TlKO (space group R-3m) by rev-vdW-DF2 -> lowest optical phonon at the zone centre (negative if imaginary) 23.64 cm⁻¹
spinel Mg2GeO4, +3% uniaxial deformation along [001] by HISS -> lowest optical phonon at the zone centre (negative if imaginary) 204.2 cm⁻¹
Rb2LiLuF6 (space group Fm-3m) by DFT-LDA -> lowest optical phonon at the zone centre (negative if imaginary) 78.42 cm⁻¹
Pd5MgAs (space group P4/mmm) by DFT (PBEsol) -> lowest optical phonon at the zone centre (negative if imaginary) 94.41 cm⁻¹
CsCl-type InPd, -2% isotropic strain within the (111) plane by PET-MAD-S 1.6 (machine-learned potential) -> lowest optical phonon at the zone centre (negative if imaginary) 121.4 cm⁻¹
W3Fe5 (space group P4/mmm) by HSE06 hybrid DFT -> lowest optical phonon at the zone centre (negative if imaginary) 59.62 cm⁻¹
MoNbSe3Te (space group P3m1) by optB88-vdW -> lowest optical phonon at the zone centre (negative if imaginary) 19.54 cm⁻¹
ZnHg3S2Te2 (space group R3m) by Stillinger-Weber (force field) -> lowest optical phonon at the zone centre (negative if imaginary) 32.26 cm⁻¹
Ta6O (space group C2/m), +2.4% biaxial strain in the (001) plane, other dimensions held by r2SCAN meta-GGA -> lowest optical phonon at the zone centre (negative if imaginary) 97.11 cm⁻¹
Ti3Si4C7 (space group R3m) by r2SCAN meta-GGA -> lowest optical phonon at the zone centre (negative if imaginary) 49.99 cm⁻¹, mean electronic relative permittivity 11.06, long-wavelength refractive index (mean over directions) 3.326
Cu2MgGeSe4 (space group I-42m), -1.5% uniaxial deformation along [001] by PET-OMat-S (machine-learned potential) -> lowest optical phonon at the zone centre (negative if imaginary) 57.00 cm⁻¹
CoMnZrGe (space group F-43m), +3% isotropic strain within the (001) plane by SevenNet-0 (machine-learned potential) -> lowest optical phonon at the zone centre (negative if imaginary) 79.08 cm⁻¹